Calculated properties

formula & system & theory & shortest non-bonded adsorbate H to surface H distance [Å] & largest adsorption-induced change in Br-H bond length [Å] \\
\hline
HBr adsorbed on Si(100)-(2×1), with one H on each dimer atom & coverage 0.85 per nm², intact & r2SCAN+rVV10 & 1.79 & 0.013 \\